First-principles data

B1 OZn, Ag substituting for Zn (Ag_Zn), 1 in 16 / DFT (r2SCAN) / total magnetization of the cell: 0.938 μB / maximum local spin moment: 0.311 μB
FeGe5N6O3 (P1), middle pair / DFT (PBEsol) / total magnetization of the cell: 8 μB / maximum local spin moment: 2.803 μB / pair binding energy (negative = bound): -0.026 eV